DFT results

MnCu3 (I4/mmm, No. 139), (001) slab, MnCu-terminated, with 2 Cu beneath by r²SCAN -> work function 4.21 eV
HfRh4Zn2Si (P4/mmm, No. 123), (100) slab, HfRh2Zn-terminated, with Rh2ZnSi beneath by r²SCAN -> work function 4.48 eV
ScFe6Ge4 (R-3m, No. 166), (10-11) slab, FeGe-terminated, with Ge beneath by r²SCAN -> work function 4.58 eV
ScPtGa2 (Cmcm, No. 63), (010) slab, Sc-terminated, with 2 Ga beneath by r²SCAN -> work function 3.79 eV
ErZn12 (I4/mmm), (110) surface, ending in half a plane of Zn over 2 Zn and ErZn2 by r²SCAN -> work function 4.27 eV
Sb16Se3 (R-3m), (10-14) surface, ending in Sb over Sb, Sb, Sb and Se by r2SCAN+rVV10 -> work function 4.48 eV
AuCu3-type ScIn3, (110) slab, terminated by a half-occupied layer of In, with ScIn beneath by r²SCAN -> work function 3.99 eV
BaPtP (P213), (111) surface, ending in P over 3 Pt by r²SCAN -> work function 3.57 eV
Cu13Ge3MoS16 (P-43n), (110) surface, ending in Cu3GeS4 over Cu4MoS4 by r²SCAN -> work function 5.24 eV
MgMnIn4Se8 (R3m, No. 160), (10-11) slab, terminated by a half-occupied layer of In, with In and 4 Se beneath by r2SCAN+rVV10 -> work function 4.96 eV
Sc3O (P63/mcm), (0001) surface, ending in 3 Sc over O by r²SCAN -> work function 3.90 eV
GdZnIn (P6_3/mmc, No. 194), (0001) slab, ZnIn-terminated, with Gd beneath by r²SCAN -> work function 4.24 eV